DFT results

OH-terminated α-cristobalite SiO₂(101) with 4.9 single Si-OH groups per nm², band of the twist of CH2 bonded to two C (mixed with the bend of CH bonded to two C and Ir; the lower in wavenumber of 2 such; one mode per cell) at the reacting site after the step O-H* + Ir(MeCp)(chd) → O-Ir(chd)* + MeCpH (chd = 1,3-cyclohexadiene), 1.6 nm² surface cell by r²SCAN+rVV10 (remark: such values missed their lab check in r2SCAN+rVV10; the product may have lower forms) => harmonic wavenumber 1202 cm-1, harmonic wavenumber with D in place of H 930 cm-1